Calculated properties

## Ga2In2BAs5 (space group R3m), (11-20) face, d_slab = 6.0 Å
PBEsol results
E_surf: 0.41 J/m²

## La2PbI2 (space group R-3m)
r2SCAN+D3(BJ) results
directionally averaged hole effective mass (harmonic mean): 0.669 mₑ

## ordered Al1.25Ga0.75NP (space group P1)
GW (G0W0 from r2SCAN) results
calculated bandgap: 1.33 eV

## VAgSrTe3 (space group P21/m), (010) face, d_slab = 8.4 Å
r2SCAN results
net magnetization: 0.33 μB/atom

## Zn2BiVO6 (space group P-1), Cd substituting for Bi, 1 in 4
r2SCAN results
net spin magnetisation per cell: 1 μ_B
largest atomic spin magnetic moment: 0.652 μ_B

## Sn3GeRuP4 (space group P1)
LDA results
remark: doubtful: it includes the strain energy of another functional's geometry
mixing energy relative to Ge4RuP4 and Sn4RuP4 in the P1 structure: 22.49 meV/atom

## ordered Zr0.4Ti0.6C (space group R-3m), neutral V_C defect (site 2 of 3), supercell size: 40 atoms
PBEsol results
average DOS within approximately ±0.4 eV of the Fermi level: 0.210 states/eV per atom

## AuLaN (space group P4/nmm), neutral V_N defect, supercell size: 24 atoms
PBEsol results
average DOS within approximately ±0.4 eV of the Fermi level: 0.324 states/eV per atom